Computed values

ordered Ta0.6Nb0.4Ru (No. 10), [001]–[010] shear strain: +4.5%; PET-OMat-S (machine-learned potential); total energy per atom referenced to zero strain: 10.27 meV per atom; tangential stress: 4.518 GPa
WTaSe4 (No. 164), biaxial ε∥ = +1%, (0001) plane; r2SCAN+D3(BJ); cell parameter a: 3.410 angstrom; c lattice constant: 25.88 angstrom; density: 8.677 g/cc; mean NN distance: 2.569 angstrom; distance from tungsten to the closest atom in its first coordination shell: 2.553 angstrom; maximum first-shell W–neighbour separation r_max: 2.554 angstrom [measured: unstrained W0.50Ta0.50Se2 (alloy, CdCl2 type, R-3m): density 8.999 g/cm³ (powder, X-ray density)]